Simulation summary

We ran rSCAN on the (001) surface of SrSeO4 [I41/a] (12.1 Å film) and found that its electron affinity χ is 3.1 eV.